Simulation summary

| compound | functional | remark | result |
|---|---|---|---|
| Mo(CO)5 on Mo/N-terminated β-Mo2N(001) | optB88-vdW//rev-vdW-DF2 | the same calculation in rev-vdW-DF2 missed its lab check | E$_f$ (vs. Mo(s), CH$_4$(g), H$_2$O(g), H$_2$(g)) 5.19 eV |
| gas-phase reaction Ru(MeCp)2 → Ru(MeCp) + MeCp | PBE0-D3(BJ) | not checked against measurements | bond-breaking enthalpy at 298 K 565.6 kJ/mol; ΔS of reaction at T = 298 K and p = 1 bar 231 J/(mol K) |